{"compound": "AlBiSe", "space_group": "No. 11", "method": "r2SCAN+rVV10", "nearest-neighbour Al–Se distance [Å]": 2.45, "nearest-neighbour Bi–Al distance [Å]": 2.72}
{"compound": "Ag4AuZn8", "space_group": "Pmm2", "method": "r2SCAN meta-GGA", "plasma frequency [eV]": 6.46, "root-mean-square Fermi velocity [×10⁵ m/s]": 11.0, "ρλ [×10⁻¹⁶ Ω m²]": 13.6, "min. plasma freq. [eV]": 5.48, "largest principal value of ω_p [eV]": 7.51, "ρ × λ (best axis) [×10⁻¹⁶ Ω m²]": 10.8}